crystal; symmetry; system; method; remark; result
MgHg3Te4; I-42m; P at the Te position (P(Te)), 1 in 16; HSE06; -; "calculated widest gap near the Fermi level 0.783 eV; calculated gap between filled and empty levels 0.000 eV"
Sc2N; I41/amd; -; r2SCAN+rVV10; -; density of states within about 0.2 eV of the Fermi level 0.932 states/eV per atom
MgCd3TeSe3; P1; -; HSE06; -; volume 29.9 Å³ per atom
GeSi5; P-6m2; neutral Si vacancy (site 5 of 5), 48-atom cell, Si-rich; BLYP; doubtful: it includes the strain energy of another functional's geometry; formation energy 2.41 eV
Hf5Fe2Au; I4/mcm; Zr at the Hf position (Zr(Hf)) (14-fold site), 1 in 20; PBEsol; -; substitution energy 0.11 eV
VRh3Ga2; P4/mmm; -; HSE06; doubtful: it includes the strain energy of another functional's geometry; formation energy -0.77 eV per atom
Al8AsP3Sb4; R-3m; -; LAK; doubtful: it includes the strain energy of another functional's geometry; formation energy 0.02 eV per atom
Ag8Ga (1 0 0) surface; I4/mmm; 8.5 Å film; HSE06; -; calculated band gap 0.00 eV
TaCuZn2; -; (110) slab, about 8 Å thick; HSE06; -; work function 4.28 eV
BaAgZn2 (11-20) surface; R-3m; 6.7 Å film; HISS+SOC; -; calculated band gap 0.00 eV
VSnS4; Imma; neutral missing Sn atom (Va(Sn)), 36-atom cell; r2SCAN; -; "mean outward shift of the defect site's first shell of neighbours 0.007 Å; largest shift of a host atom 0.245 Å"
Cd3S2Te (0 1 0) surface; Fdd2; 6.4 Å film; LDA; doubtful: it includes the strain energy of another functional's geometry; surface energy 0.43 J/m²